When the neutral Sn_{Te} defect in ordered SnSSe0.25Te0.75 (R3m, No. 160) (calculated in a cell of 24 atoms) is calculated with DFT-PBEsol, the average DOS within approximately ±0.4 eV of the Fermi level is 0.360 states/eV per atom.